Computed values

O₂Si-back-bonded Si dangling bond near the SiO₂/Si(001) interface of model 2, 0.9 Å into the amorphous SiO2 from interface 1, total charge 0, reaction: Si• + HF → Si-F + H | r2SCAN+rVV10 + transition-state theory with a kT/h prefactor (remark: one path at one site in one model; a route with other bond changes is lower; the released atom ends up bonded, not free; an end point may not be fully relaxed; more than one step, with one saddle converged; not checked against measurements) | log10 of the zero-point-corrected forward rate per second (at 125 °C): 3.3 | log10 of the zero-point-corrected forward rate per second (at 400 °C): 7.5